* zinc-blende Si0.5Ge0.5, Si(i) defect, an ordered alloy, charge -1, spin 1/2, about C1 symmetry, nucleus: Si with 4 Ge at 2.38 to 2.40 Å, 5.17 Å from the atom with the most spin, the higher in isotropic coupling's size of 2 such: r²SCAN on HSE06 geometries (remark: the state is in doubt; probably depends on the cell's size; the isotropic part lacks core polarization) ²⁹Si isotropic hyperfine coupling constant -44.3 MHz, silicon-29 dipolar hyperfine coupling constant (A∥ − A_iso)/2 -0.59 MHz
* the reaction CF3CHO* → CF3CO* + H* on Ir(211): harmonic transition-state theory on rev-vdW-DF2 (remark: this method missed its lab check on barriers) log10 of the forward rate coefficient in s⁻¹ at 200 °C 11.4, log10 of the forward rate coefficient in s⁻¹ at 300 °C 11.7, log10 of the forward rate coefficient in s⁻¹ at 400 °C 11.9, 300 °C reverse rate constant per site at unit coverages, log10(k/s⁻¹) 5.7, log10 of the fraction of gas-phase collisions with the surface that lead to reaction at 300 °C 0.0